Computed values

- AlSb in #216, Al recoil, individual trajectory, 144-atom cell, T = 0 K, struck atom bound to 4 Sb atoms and given 24.8 eV of kinetic energy, directed about 3° from [-1-1-1] and 68° from the direction of a bonding partner, Sb atom 4.6 Å forward along the recoil axis at a lateral offset of 2.3 Å: r2SCAN molecular dynamics primary knock-on atom (PKA) kinetic energy Ek at a simulation time of 406.33 fs 0.01 eV, primary knock-on atom (PKA) kinetic energy Ek at a simulation time of 606.57 fs 0.25 eV, primary knock-on atom (PKA) kinetic energy Ek at a simulation time of 912.96 fs 0.18 eV, primary knock-on atom (PKA) kinetic energy Ek at a simulation time of 1365.85 fs 0.08 eV
- ordered In0.5Ga0.5As, As recoil, CuAu-ordered zinc blende lattice, site with 2 Ga and 2 In neighbours, 144-atom simulation cell at 0 K, 17.2 eV recoil launched along [-1 0.25 0.08], 41° from the nearest bond direction, its line passing 1.6 Å from the Ga atom 1.9 Å in front, single trajectory: r2SCAN molecular dynamics primary knock-on atom (PKA) kinetic energy Ek at a simulation time of 6.41 fs 16.29 eV, primary knock-on atom (PKA) kinetic energy Ek at a simulation time of 8.14 fs 15.74 eV, primary knock-on atom (PKA) kinetic energy Ek at a simulation time of 11.72 fs 14.29 eV, primary knock-on atom (PKA) kinetic energy Ek at a simulation time of 19.51 fs 11.02 eV, primary knock-on atom (PKA) kinetic energy Ek at a simulation time of 28.25 fs 9.46 eV, primary knock-on atom (PKA) kinetic energy Ek at a simulation time of 39.94 fs 8.37 eV